Computed values

We ran GGA-PBEsol on the (001) face of C11b molybdenum digermanide (thickness t = 8.2 Å) and found that its surface energy is 1.7 J/m2.
When the (001) face of layered perovskite Sr2VO4 (thickness t = 19.1 Å) is calculated with GGA-PBE, the density of states within about 0.2 eV of the Fermi level is 0.361 states/eV per atom, the spin polarisation near the Fermi level is 84.53 % and the largest spin moment on one atom is 0.834 μB.
When the (010) face of orthorhombic TiNbO4 [Cmmm, no. 65] (thickness t = 10.0 Å) is calculated with LDA, the mean distance to the nearest neighbour is 1.913 Å, the distance between the film's outermost nuclei is 9.192 Å and the shortest distance between two atoms is 1.808 Å.
We ran PW91 on Te2GeO6 [P21/c] and found that its calculated band gap is 3.7 eV.
When the (110) face of rock-salt cadmium telluride (thickness t = 6.4 Å) is calculated with GGA-PBE, the mean distance to the nearest neighbour is 3.006 Å, the distance between the film's outermost nuclei is 4.330 Å and the shortest distance between two atoms is 2.950 Å.
We ran GGA-PBEsol on tetragonal ZrTiS2 [P4mm, no. 99] and found that its lowest optical phonon at the zone centre (negative if imaginary) is 45.98 cm⁻¹.
When orthorhombic WMoGeSi3 [Amm2, no. 38] is calculated with PET-MAD-S 1.6 (machine-learned potential), the shear modulus (Hill average) is 161.7 GPa and the Young's modulus (Hill average) is 378.5 GPa.
We ran GGA-PBEsol on the (11-20) face of rhombohedral NaCoOTe [R3m, no. 160] (thickness t = 9.8 Å) (remark: doubtful: the cells may differ in a second way, such as a distortion that only some of them made, so their differences needn't come from the stated change) and found that its electron affinity is 4.0 eV.
Experiment gives bulk Mg2Ge (fluorite, Fm-3m) a smallest direct gap of 1.6 eV (Γ15 to Γ1 transition, from optical spectra). When the (111) face of antifluorite magnesium germanide (thickness t = 3.7 Å) is calculated with LDA, the calculated smallest direct gap is 0.525 eV.
Experimentally, Si3N4 (phase not stated) has a mean surface energy of 1.8 J/m² (powder, clean, not oxidised). We ran LDA on the (0001) face of beta-silicon nitride (thickness t = 7.3 Å) (remark: doubtful: it includes the strain energy of another functional's geometry) and found that its surface energy is 3.2 J/m2.
Measurements on bulk AlAs (F-43m) find a smallest direct gap of 3.13 eV (Gamma-Gamma). We ran PBE0@PBE on the (11-20) face of wurtzite aluminum arsenide [P6_3mc, no. 186] (thickness t = 8.1 Å) and found that its calculated smallest direct gap is 3.056 eV.
When the (010) face of monoclinic Ge2BiSbTe5 [Cm, no. 8] (thickness t = 9.2 Å) is calculated with GGA-PBE, the work function is 4.6 eV.
We ran GGA-PBEsol on substitutional vanadium on the Zr site (site 1 of 2) in orthorhombic HfZr3O8 [Pmm2, no. 25] (1/6 substitution) and found that its lattice constant a is 3.499 Å, its lattice constant b is 7.239 Å, its lattice constant c is 5.187 Å, its mean distance from the doped site to its 4 nearest neighbours is 1.853 Å and its change in volume per atom is -0.630 %.
We ran GGA-PBE on Mg substituting for Si (site 4 of 5) in Ge5Si9 [C2] (5.56% Mg) and found that its lattice constant a is 12.48 Å, its lattice constant b is 5.632 Å, its lattice constant c is 8.856 Å, its mean distance from the doped site to its 4 nearest neighbours is 2.586 Å and its change in volume per atom is 1.810 %.
We ran MACE-MPA-0 (machine-learned potential) on the neutral Ba_Sr defect in trigonal BaSrPt2As2 [P-3m1, no. 164] (24-atom host supercell, chemical potentials taken from the elemental phases) and found that its defect formation energy is 0.2 eV.
We ran LDA on the As_Sn defect in hexagonal Au2AgSn [P-6m2, no. 187] (1/8 substitution) and found that its lattice constant a is 4.127 Å, its lattice constant c is 5.518 Å, its mean distance from the doped site to its 6 nearest neighbours is 2.643 Å and its change in volume per atom is -1.056 %.
We ran HSEsol on the (11-20) face of trigonal GeSi2 [P3m1, no. 156] (H-capped slab of thickness 7.9 Å) and found that its calculated band gap is 1.8 eV.
When TaMoSe4 [C2/m] is calculated with PBE+D3(BJ), the lattice constant a is 25.77 Å, the lattice constant b is 3.350 Å, the lattice constant c is 5.818 Å, the density is 8.041 g/cm³, the mean distance to the nearest neighbour is 2.551 Å and the β of the conventional cell is 102.9 °.
Experiment gives ZnS (F-43m) a band gap of 3.7 eV (zinc blende). We ran WC on zinc-blende ZnS [F-43m] and found that its calculated band gap is 2.4 eV.
We ran r²SCAN on L12-ordered AgAu3 and found that its density of states within about 0.4 eV of the Fermi level is 0.271 states/eV per atom.
We ran rSCAN on hexagonal Hf3Ti2MoN6 [P-62m, no. 189] and found that its density of states within about 0.4 eV of the Fermi level is 0.336 states/eV per atom.
When monoclinic Bi2Sb2SeTe5 [Pm, no. 6] is calculated with PET-OMat-S+D3(BJ) (machine-learned potential), the bulk modulus is 37 GPa.
We ran GGA-PBE on cubic MgZn3O4 [P-43m, no. 215] (remark: doubtful: it includes the strain energy of another functional's geometry) and found that its energy of mixing from ZnO and MgO in the F-43m structure is -9.002 meV/atom.
We ran GGA-PBE on the (110) face of face-centered cubic cobalt (thickness t = 7.5 Å) and found that its density of states within about 0.2 eV of the Fermi level is 1.131 states/eV per atom, its spin polarisation near the Fermi level is -73.96 % and its largest spin moment on one atom is 1.835 μB.
When the (110) face of cubic NbNiSi [F-43m, no. 216] (thickness t = 9.9 Å) is calculated with r²SCAN, the density of states within about 0.2 eV of the Fermi level is 0.364 states/eV per atom.
When the (010) face of orthorhombic TiCuAl4 [Amm2, no. 38] (thickness t = 5.9 Å) is calculated with GGA-PBE, the density of states within about 0.2 eV of the Fermi level is 0.614 states/eV per atom.
When a 2D form of InGa5Se3Te2S is calculated with PET-OMat-S (machine-learned potential) (remark: doubtful: the cell and its end members may not have kept one structure), the energy of mixing from In6Se3Te2S and Ga6Se3Te2S as such sheets is 12.50 meV/atom.
We ran SevenNet-l3i5 (machine-learned potential) on monoclinic Ti4Ni4Si3Ge [Pm, no. 6] and found that its bulk modulus is 165 GPa.
When the (11-20) face of hexagonal MoRu [P-6m2, no. 187] (thickness t = 8.2 Å) is calculated with r²SCAN+SOC (remark: doubtful: it includes the strain energy of another functional's geometry), the surface energy is 2.7 J/m2.
When the (100) face of tetragonal CaSrO4 [I422, no. 97] (thickness t = 7.3 Å) is calculated with GGA-PBEsol, the ionization energy is 3.7 eV.
We ran LDA on the (100) face of tetragonal NbSiAs [P4/nmm, no. 129] (thickness t = 8.7 Å) and found that its density of states within about 0.2 eV of the Fermi level is 0.497 states/eV per atom.
When the (311) face of Nb (niobium) (thickness t = 4.0 Å) is calculated with PW91, the density of states within about 0.2 eV of the Fermi level is 1.312 states/eV per atom.